r²SCAN+rVV10 predicts that MgHgS2 in I-42d has a bulk modulus B of 61 GPa.

r2SCAN meta-GGA gives iron dititanate (FeTi₂O₅) in C2/c a bulk modulus B of 188 GPa.

r2SCAN meta-GGA predicts that NaSrZrSbO6 in F-43m has a bulk modulus B of 174 GPa.

r2SCAN meta-GGA gives ZrIn3 in I4/mmm a bulk modulus B of 85 GPa.

r2SCAN meta-GGA predicts that CaCu5-type YCu₅ has a bulk modulus B of 124 GPa.

r2SCAN meta-GGA gives SrCd₄Sn₂ in Cmmm a bulk modulus B of 48 GPa.

r2SCAN meta-GGA gives KCu₂S₃ in P2₁/c a bulk modulus B of 23 GPa.

r²SCAN+rVV10 gives NaLa₂Se₃ in P3̄m1 a bulk modulus B of 47 GPa.

r²SCAN+rVV10 predicts that ordered AlSb₀.₅P₀.₅ in R3m has a bulk modulus B of 70 GPa.

r2SCAN meta-GGA predicts that Ba₃Ga₂N₄ in Pnna has a bulk modulus B of 80 GPa.

r2SCAN meta-GGA predicts that Ta3Ga in P42/n has a bulk modulus B of 198 GPa.

r²SCAN+rVV10 gives Ba₃MgTl in Cmcm a bulk modulus B of 16 GPa.

r2SCAN meta-GGA gives CaLaAuSi₃ in P6/mmm a bulk modulus B of 83 GPa.

r2SCAN meta-GGA gives FePt₃Be₂ in P4/mmm a bulk modulus B of 224 GPa.

r2SCAN meta-GGA gives Lu₂CSe in R3̄m a bulk modulus B of 111 GPa.

r2SCAN meta-GGA predicts that HoTcAl in Imma has a bulk modulus B of 129 GPa.